Within HSE06 on r²SCAN geometries, a Zn atom (bonded to 4 O; 3.64 Å from the defect) at interstitial H (charge -1; as a hydroxyl; nearest metals Ga at 2.4 Å, Ga at 2.4 Å, Zn at 2.5 Å, In at 3.1 Å and In at 3.2 Å) in a-InGaZnO4 model prepared by cooling at 3 K/ps (remark: such values missed their lab check; a learned potential made the glass; metals trap two of the electrons, and in HSE06 such forms are almost never as stable as charge +1; includes a lasting rearrangement of the glass) is found to have a ⁶⁷Zn quadrupolar coupling constant C_Q of 21.4 MHz.